First-principles data

amorphous SiO2 with 1.4 free OH per nm², etch step (*O)2SiF2 + HF(g) + NH3(g) → (*O)SiF3 + *OH + NH3(g) (HF breaking the Si-O back bond, with NH3 as the proton's relay; once the site has reacted with 1 HF), at the Si that starts bonded to F at 1.58, F at 1.58, O at 1.59 and O at 1.60 Å, whose 1.60 Å bond breaks, 1.45 nm² cell
functional: r2SCAN+rVV10
remark: this method missed its lab check on barriers; a better way to the gas may need less; a higher saddle may lie on the way; no saddle was found; one patch of a glass that a learned potential made; one site of one small amorphous model; the surface is metastable, as it has a lower form
activation energy E_a referenced to the path's starting point: 1.11 eV

aqueous cleavage of the Si-O bond of Si(OH)-O at a corner of the cube Si8O12, whose other corners bear H (a cluster model of SiO2) by HF with H3O⁺, reactants plus 3 explicit H2O, preformed etchant complex conc. 1 M, associative mechanism
functional: ωB97M-V/SMD//B3LYP-D4
remark: this method missed its lab check
ΔG(separated reactants → reactant complex) at 25 °C: 31.6 kJ/mol
relative Gibbs energy of TS1 (Si-F bond forming and H transfer, 25 °C, separated reactants taken as zero): 71.5 kJ/mol
Gibbs free energy of the intermediate (adduct) relative to the separated reactants at 25 °C: 64.7 kJ/mol
G(product complex) − G(separated reactants) at 25 °C: 9.9 kJ/mol

interstitial O near the interface of amorphous HfO2 on amorphous InGa3Zn2O8, 0.1 Å into the amorphous HfO2 from interface 2, bonded to 1 In + 2 O at charge +2, bonded to 2 Ga + 1 In + 1 Zn at charge -2
functional: HSE06
remark: one site in one model; the defect moves or rebonds away from this site; its depth differs with its charge; this method missed its lab check; includes rebonding
ε_vert(+1→0) − E_VBM(a-InGa3Zn2O8): 3.12 eV
E(q = 0, geometry of q = +1) − E(q = 0, relaxed geometry): 2.02 eV
ΔQ = (Σ m_i ΔR_i²)^½ between charge states +1 and 0: 22.0 amu^½ Å

single Hf adatom at a close-packed step on the Ta(110) surface
functional: transition-state theory on RPBE with PBEsol's prefactor
remark: the same calculation in r2SCAN+rVV10 missed its lab check on barriers
downhill hop rate across the step edge, per path, 25 °C: 5.7e-14 s⁻¹
downhill hop rate across the step edge, per path, 100 °C: 7.5e-09 s⁻¹
downhill hop rate across the step edge, per path, 250 °C: 0.0051 s⁻¹
downhill hop rate across the step edge, per path, 400 °C: 8.8 s⁻¹

ZnO, fluorine–tin complex (F_O–Sn_Zn), most favourable atomic arrangement for each defect charge
functional: HSE06
remark: the pair may not be bound; its two charges lie on unlike sites or axes; not checked against measurements
thermodynamic transition level ε(+3/+1) relative to the valence band maximum at a hydrostatic volumetric strain of -1.5%: 1.427 eV
thermodynamic transition level ε(+3/+1) relative to the valence band maximum at a hydrostatic volumetric strain of +1.5%: 1.583 eV
Fermi level above E_V at which the stable charge state changes between +3 and +1, with -2% biaxial strain in the (001) plane: 1.350 eV
Fermi level above E_V at which the stable charge state changes between +3 and +1, with +2% biaxial strain in the (001) plane: 1.662 eV
thermodynamic transition level (+3/+1) relative to the valence band maximum, uniaxial stress along [100] giving -1% strain, energetically preferred orientation: 1.455 eV
thermodynamic transition level (+3/+1) relative to the valence band maximum, uniaxial stress along [100] giving +1% strain, energetically preferred orientation: 1.505 eV

N_2O≡Si dangling bond near the Si(001)/Si4O5N2 interface, 1.9 Å into the amorphous Si4O5N2 from interface 1, total charge +1, reaction: Si-H → bare Si + H on a nearby anion
functional: HISS
remark: one path at one site in one model; not checked against measurements
energy of the final state relative to the neutral passivated site alone and a hole at the valence-band edge of Si: 2.48 eV

amorphous In-Zn mixed oxide with a molar In-to-Zn ratio of 5:1, O atom (bonded to 4 In; 2.74 Å from the defect) at interstitial H (charge -1; as H on metal; nearest metals Zn at 1.7 Å, In at 2.2 Å, In at 2.4 Å, Zn at 3.1 Å and In at 3.1 Å)
functional: r2SCAN
remark: such values missed their lab check; a learned potential made the glass; usually not the lowest form at this charge; includes a lasting rearrangement of the glass
¹⁷O quadrupole coupling C_Q (eQV_zz/h): -2.26 MHz
asymmetry parameter of the nuclear quadrupole interaction: 0.39

Y2Si2O7 glass, one He atom, site of lowest insertion energy in one supercell, nearest atom of the unperturbed glass 2.57 Å from its center, tightest contact He–O 2.60 Å, thermal motion neglected
functional: r2SCAN+rVV10
remark: a learned potential made the glass
helium partial charge from Bader analysis: -0.02 e
maximum atomic displacement of the glass: 0.04 Å
energy cost of deforming the glass: 0.00 eV

pristine (0001) facet of α-phase Al2O3, Si atom (bonded to 3 O of the surface) of reacted SiCl2 (split into Si (on O) and 2 × Cl (on Al)), surface coverage 0.73 nm⁻²
functional: PBEsol ΔSCF on r2SCAN+rVV10 geometries
remark: not checked against measurements; other products may be lower
silicon 2p3/2 core-electron binding energy shift (ΔCEBE) from Si bonded to 2 Cl in gaseous SiCl2: -2.87 eV

C54 TiSi2 with Zn substituted on Si sites at the (131) twin boundary, substituting on the most open Si site, one solute atom per 0.73 nm², with a the shortest axis and c the longest
functional: r2SCAN
remark: not checked against measurements
E_seg relative to a substitutional site in bulk TiSi2 (negative if bound): -0.48 eV

wurtzite GaN with Li on 4.17% of the cation sites and Si on 8.33% of the cation sites, stress-free, one quasi-random Ga42Si4Li2N48 cell, uniform polarization reversal through the layered hexagonal structure
functional: r2SCAN
remark: not checked against measurements
ferroelectric switching barrier: 474.2 meV per formula unit
relative energy of the reversed state (initial state = 0, dopants not redistributed): -2.3 meV per formula unit
P_s along c (ΔP/2): 134.9 μC/cm2

aqueous conversion of [Ce(C2H5NO2)2(OH)2(H2O)4]²⁺ (dodecahedral, singlet, ligand bound by 2 carboxyl O, protonated at amine N ×2) to [CeO(C2H5NO2)2(H2O)3]²⁺ (octahedral, singlet, ligand bound by 2 carboxyl O, protonated at amine N ×2), balanced by liquid water; ligand, in any protonation state: glycinate
functional: PBE0-D3(BJ)/SMD//B3LYP-D4 with no outer waters
remark: not checked against measurements
Gibbs energy change under standard-state conditions at 25 °C: -4.0 kJ/mol

TiO2:Pb,Ta (rutile, 1 Pb_Ti + 2 Ta_Ti in 16 f.u.), minimum-energy configuration among those tried, relaxed to σ = 0, SG P1, ideal rutile axes a ≤ b, one domain, 0 K, constant strain
functional: r2SCAN+rVV10 with PBEsol's Born charges and ε∞
remark: this method missed its lab check; the rutile cell can't hold a distortion that may lower it; the cell is polar, so this may be a frozen ferroelectric's response; the gap is narrow, which makes responses unsure; undoped rutile TiO2 comes out much too soft
mean static dielectric constant ε_0: 203
static dielectric constant ε_0 in the a direction: 146
static permittivity ε_b: 147
static permittivity ε_c: 314

ZnO (P63mc) with Br on 1.39% of the O sites (5.9×10²⁰ cm⁻³), periodic array of neutral dopants, at the undoped r2SCAN lattice, no spin-orbit coupling
functional: LAK on r2SCAN geometries
remark: the same calculation in HSE06 missed its lab check
computed shift in band-gap energy when the undoped host is given as many electrons, balanced by a uniform positive background charge: -0.004 eV
shift of the absorption edge to higher energy in the dopant-free host with the same number of extra electrons in jellium: 0.920 eV
optical mass of the pristine host at the same free-electron density with compensating jellium: 0.398 m_0
bare plasma energy of the jellium-doped host at the same electron density: 1.43 eV

zinc-blende SiC (3C, F-43m) with 3.12% Se substitution on the Si sublattice (1.5×10²¹ dopants/cm³), non-SOC calculation, ordered array of charge-neutral dopants, undoped r2SCAN cell parameters, dopant point group -43m
functional: TASK on r2SCAN geometries
remark: the same calculation in HSE06 missed its lab check; another form is close in energy, and other methods may prefer it
computed shift in band-gap energy when the undoped host is given as many electrons, balanced by a uniform positive background charge: -0.087 eV
optical mass of the pristine host at the same free-electron density with compensating jellium: 0.382 m_0
bare plasma energy of the jellium-doped host at the same electron density: 3.30 eV

InGaZnO4 in the amorphous phase, Zn atom (neighbours O at 1.96, 2.12 and 2.15 Å; H at 1.78 Å; nearest metal Zn at 2.51 Å; 1.56 Å from the defect) at an O vacancy holding one H (charge -1; as H on metal; the missing O was bonded to 1 Ga and 3 Zn; nearest metals Zn at 1.6 Å, Zn at 1.8 Å, Ga at 1.9 Å, Zn at 2.0 Å and In at 3.4 Å)
functional: LAK on r2SCAN geometries
remark: such values missed their lab check; a learned potential made the glass; metals trap two of the electrons, and in HSE06 such forms are almost never as stable as charge +1
⁶⁷Zn NMR quadrupolar coupling parameter C_Q: 7.7 MHz
asymmetry parameter of the nuclear quadrupole interaction: 0.55

bixbyite In2O3, silver-on-indium substitution (Ag_In), on In bonded to 6 O at 2.18 Å on average, magnetization 0 μB per cell at charge +2 and 1 μB per cell at charge +1
functional: HISS
remark: a lower electronic state was found; the host also self-traps holes; such values missed their lab check
optical ionization energy (vertical) for hole detrapping from charge +2: 1.84 eV

InAs (F-43m) with F on 3.12% of the As sites (5.6×10²⁰ cm⁻³), periodic array of neutral dopants, at the undoped r2SCAN+rVV10 lattice, site symmetry mm2, no spin-orbit coupling
functional: r2SCAN
remark: not checked against measurements
root-mean-square matrix element for electron scattering by dopants, multiplied by the cell volume, at wavevector transfer 0.90 Å⁻¹ and 1.27 eV from the band edge: 140 eV Å³

the aqueous cleavage of the Si-N bond of Si(NH2)F2-N(SiH3)2 (a cluster model of silicon nitride) by HF2⁻ with NH4⁺, 3 further explicit waters, etchant at 1 mol/L, its parts already together, associative path
functional: ωB97M-V/C-PCM//B3LYP-D4
remark: this method missed its lab check; the change with temperature is unreliable; probably overstates the barrier, as another protonated group would leave first; ωB97M-V's Si-N barriers are far below those from measured etch rates
log₁₀(k_TST/s⁻¹) per bond (80 °C, [preassociated etchant] = 1 M): 5.6

ordered GeSe0.75S0.25 (P-1), palladium-on-germanium substitution (Pd_Ge), ordered alloy, Wyckoff 2i, site coordination 1 S + 2 Se, d_avg = 2.53 Å
functional: HSE06
E_ZPL (hole capture, initial charge -2): 0.85 eV

transition state of the gas-phase ligand metathesis of SiH3OCH3 with BH3 yielding SiH4 and BH2OCH3, singlet-state reaction
functional: ωB97X-D3(BJ)
breaking Si–O bond length: 2.09 Å
Mayer bond order for the Si-O bond being cleaved: 0.38
breaking B–H bond length: 1.38 Å
Mayer bond order for the B-H bond being cleaved: 0.41
Si-H distance (forming bond): 1.59 Å
Mayer bond order of the developing silicon–hydrogen bond: 0.56

monoclinic HfO2 (P2_1/c), aluminum–zirconium complex (Al_Hf–Zr_Hf), charge 0, spin 1/2, about C1 symmetry, nucleus: Al with 6 O at 1.85 to 2.12 Å, part of the defect, 2.12 Å from the atom with the most spin
functional: HSE06
remark: a lower, rearranged state exists
²⁷Al C_Q: 6.55 MHz
nuclear quadrupole coupling asymmetry η: 0.46
net spin within the atom's Voronoi cell: -0.007 electrons
s-orbital spin population in the atom's PAW sphere: -0.002 electrons
N_p↑ − N_p↓ in the atom's PAW sphere: -0.003 electrons
atomic d spin population ρ_d (PAW sphere): -0.001 electrons

the product complex of the gas-phase ligand exchange Ti(N(CH3)2)2Cl2 + Si2H6 → TiH(N(CH3)2)Cl2 + CH3N(CH3)SiH2SiH3, singlet
functional: ωB97X-D3(BJ)
S − S(separated reactants) at 298 K and 1 bar: -193.1 J/(mol K)
sum of Hirshfeld charges on the atoms of the first reactant: 0.01 e

bare Co(0001), surface Co atom (bonded to 9 Co, and to In of the adsorbate; level with the adsorbate-free surface's top heavy atom; one of 2 alike) beside the adsorbed product of the step InMe3 → InMe2* + Me*, coverage 1.19 per nm²
functional: r2SCAN+rVV10
remark: the product may have lower forms
shortest Co–Co bond: 2.39 Å
maximum bond distance r_max(Co–Co): 2.49 Å
length of the Co-In bond to the adsorbed species: 2.64 Å

zinc-blende ZnS(110) with 1 ML of H2S (one per surface Zn), one third dissociated to SH + H, reaction S-H* + ZnEt2 → S-ZnEt* + C2H6 (first ligand exchange), 1.22 nm² supercell
functional: RPBE//r2SCAN+rVV10
remark: r2SCAN+rVV10 missed its lab check on barriers; the reference surface relaxed to a lower form
transition-state energy relative to the adsorbed state: 0.31 eV
transition-state energy relative to the separated reactants: 0.72 eV
reverse activation barrier measured from the adsorbed final state: 1.98 eV
overall barrier height, largest energy difference between any state and a later, higher one, counting desorption: 0.72 eV

Al(111) with no preadsorbed species, band of the scissor of CH2 bonded to C and Ru (mixed with the C-C stretch of CH2 bonded to C and Ru; 2 modes per cell) at the reacting site after the step Ru(dmbd)(CO)3 → Ru(dmbd)(CO)2* + CO* (dmbd = 2,3-dimethylbutadiene), 1.1 nm² surface cell
functional: r2SCAN+rVV10
remark: such values missed their lab check in r2SCAN+rVV10; the product may have lower forms
mean harmonic wavenumber weighted by IR intensity: 1503 cm^-1

orthorhombic (Pca2_1) Hf0.5Zr0.5O2(001) ferroelectric capacitor with Ti-terminated TiN(111) electrodes at zero bias, 8 cation planes thick, ordered alloy, rock-salt TiN strained to fit the film, abrupt single-domain model, polarization counted from cubic fluorite, with 1/2 H added for each outermost cation at its top interface, polarized toward the top interface, planes counted from the interface that the polarization points away from
functional: r2SCAN+rVV10
remark: not checked against measurements
DOS at the Fermi level in cation layer 7: 0.014 per eV per cation
DOS at the Fermi level in cation layer 8: 0.23 per eV per cation

clean Si(100)-p(2×2) buckled-dimer surface after addition of 8.5 H atoms per nm², recoil ejection of H from the surface, 3.702 eV primary knock-on atom H in the topmost position, 1 H–Si bond to the slab, directed along the normal toward vacuum, 1.18 nm² cell, 0 K, one simulation
functional: r2SCAN molecular dynamics
outward normal displacement of H at t = 2.13 fs: 0.53 Å
outward normal displacement of H at t = 4.93 fs: 1.05 Å
outward normal displacement of H at t = 9.1 fs: 1.56 Å
outward normal displacement of H at t = 15.04 fs: 2.06 Å

bare Au(111), ordered monolayer of the phosphonic acid C4H11O3P (R-PO(OH)2 → RPO3* + H2, R = butyl), 4.58 molecules per nm², 1 per cell
functional: rev-vdW-DF2
remark: this kind of calculation missed its lab check; such tilts were far too large; without the herringbone reconstruction
cant angle of the chains from the surface normal: 40 °

Co_Ru at the Σ5 (210)[001] STGB of CsCl-type RuAl, 1.19 nm² per solute atom
functional: PBEsol
remark: not checked against measurements
Rice-Wang change in work of separation per solute atom, solute at its most stable site on either fracture surface (negative if embrittling): -0.15 eV

Pd2Si (P-62m), gold-on-silicon substitution (Au_Si), most stable of the symmetry-inequivalent sites, chemical-potential limits from the pure elements or the onset of spontaneous vacancies, other compounds neglected
functional: RPBE on r2SCAN geometries
remark: not checked against measurements
dissolution energy of Au from bulk Au (Pd-rich): -0.28 eV
dissolution energy of Au from bulk Au (Si-rich): 1.71 eV

amorphous mixed oxide of indium, gallium and zinc in the atomic proportions 2:3:1, O atom (bonded to 2 Ga and 1 Zn; 2.62 Å from the defect) at an O vacancy (charge 0; the missing O was bonded to 1 In and 2 Ga; nearest metals In at 1.6 Å, Ga at 1.8 Å, Ga at 2.1 Å, In at 2.9 Å and In at 3.6 Å)
functional: HSE06 on r2SCAN geometries
remark: such values missed their lab check; a learned potential made the glass
¹⁷O quadrupole coupling C_Q (eQV_zz/h): -4.02 MHz